Simulation summary

We ran HSE on a •In≡As2O dangling bond with an added F, near the Al₂O₃/InAs(001) interface with In termination (in InAs, 0.5 Å from the lower cation-terminated InAs(001)/Al₂O₃ interface (no. 2)) (remark: one site in one model; a nearby site is lower; a lower state of another sort isn't counted; the site was built around H, so may be tight; a lower structure may be missing; the passivant also bonds to other atoms; includes a wider rearrangement of the stack; not checked against measurements) and found that its E_b (>0 bound) vs. interstitial F at 7.3 Å in InAs, E_F = E_VBM(InAs) is 0.95 eV, its energy gained by moving F from an interstitial site 7.3 Å into InAs to the bound site, E_F at the gap centre of InAs is 1.1 eV and its energy gained by moving F from an interstitial site 7.3 Å into InAs to the bound site, E_F at the conduction-band edge of InAs is 1.1 eV.